First-principles data

Q: What does PBEsol give for the band of the Si-O stretch of O bonded to Hf and Si (one mode per cell) at the reacting site after the step O-H* + Hf(OMe)4 → O-Hf(OMe)3* + MeOH on (101) surface of α-cristobalite SiO2 with 4.9 Q³ silanols/nm² (slab model with a cell area of 1.6 nm²) (remark: not checked against measurements; the product may have lower forms; rough, from few k-points)?
A: The IR intensity per cell summed over both in-plane directions is 150 km/mol.

Task: estimate the PBEsol result for the band of the Ge-H stretch of GeH2 bonded to two Si (the lower in wavenumber of 2 such; one mode per cell) at the reacting site before the step H* + H* → H2(g) (with one atom from each of two neighbouring top atoms that aren't dimerised (SiH-H and GeH-H); each site atom also has an outer H) on H-covered Si(001)-2×1 (2.4 nm² cell) (remark: not checked against measurements; rough, from few k-points).
Answer: IR intensity per cell summed over both in-plane directions 190 km/mol

Task: estimate the rev-vdW-DF2 result for the band of the wag of NH2 bonded to two Si (one mode per cell) at the reacting site after the step N-MoF5* + NH3 → N-MoF4(NH2)* + HF (earlier: MoF6 binds at N-H and loses F as HF; one surface proton had also moved) on β-Si3N4(0001) with 6.0 NH2 and 6.0 NH per nm² (1.5 nm² cell) (remark: not checked against measurements; the product may have lower forms).
Answer: IR intensity per cell with the field normal to the surface 7.6 km/mol

Q: What does rev-vdW-DF2 give for the band of the symmetric C-H stretch of CH3 bonded to O (one mode per cell) at the reacting site after the step O-H* + Hf(MeCp)2Me(OMe) → O-Hf(MeCp)2(OMe)* + CH4 on surface-hydroxylated α-Al2O3(0001) with bridge-bonded OH at an areal density of 15.3 nm⁻² (slab model with a cell area of 1.4 nm²) (remark: not checked against measurements; the product may have lower forms)?
A: The IR intensity per cell with the field normal to the surface is 0.1 km/mol.

Task: estimate the PBEsol result for the band of the bend of OH bonded to two Hf (the highest in wavenumber of 3 such; 3 modes per cell) at the reacting site before the step O-H* + HfCl4 → O-HfCl3* + HCl on hydroxylated (001) face of monoclinic-phase HfO2 with bridge-bonded OH at an areal density of 7.6 nm⁻² (slab model with a cell area of 1.1 nm²) (remark: not checked against measurements; rough, from few k-points).
Answer: IR intensity per cell summed over both in-plane directions 520 km/mol

Q: What does PBEsol give for the band of the Si-H stretch of SiH2 bonded to two Ge (4 modes per cell) at the reacting site before the step H* + H* → H2(g) (with both atoms from the first of two neighbouring top atoms that aren't dimerised (SiH-H and SiH-H); each site atom also has an outer H) on H-covered Ge(001)-2×1, with its top layer of Si (2.6 nm² cell) (remark: not checked against measurements)?
A: The IR intensity per cell with the field normal to the surface is 25 km/mol.